Calculations on the (110) face of tetragonal Zr2TiNb2N5 (space group I4mm) (t_film = 8.8 Å) with DFT (r2SCAN) yield a WF of 2.6 eV.
Calculations on the (001) face of tetragonal Pt2Ni (space group I4/mmm) (t_film = 22.0 Å) with DFT (r2SCAN) yield a WF of 5.5 eV.
With hybrid DFT (HSE06), we obtain for F substituting for O (5-fold site) in RbLiCrO4 (space group P31c) (1 in 24) a M_tot per cell of 1 μB and a highest spin moment of any atom of 0.941 μB.
Calculations on Ti substituting for Sc in monoclinic Sc2V2O7 (space group C2/m) (site fraction 1/6) with DFT (r2SCAN) yield an a of 6.220 angstrom, a b of 8.852 angstrom, a cell parameter along the c axis of 5.093 angstrom, a mean distance between the dopant and its 6 nearest neighbours of 2.008 angstrom and a lattice volume change on a per-atom basis of -1.163 %.
Calculations on the (110) surface of D03 Ta3W (space group Fm-3m) (4.6 Å film) with hybrid DFT (HSE06) (remark: doubtful: it includes the strain energy of another functional's geometry) yield a surface energy of 2.9 J/m².
Calculations on the (010) face of monoclinic Ti2Te3 (space group C2/m) (t_film = 7.5 Å) with TM (remark: doubtful: it includes the strain energy of another functional's geometry) yield a surface energy of 0.9 J/m².
With DFT (PBEsol), we obtain for Mg substituting for Zn in Zr2CoZn (space group P4/mmm) (1 in 8) a substitutional energy of 1.0 eV.
Calculations on a neutral S vacancy (site 2 of 3) in Ba2HgS3 (space group Pnma) (48-atom cell, from the pure elements) with DFT (PBEsol) yield a defect formation enthalpy ΔHf of 1.9 eV.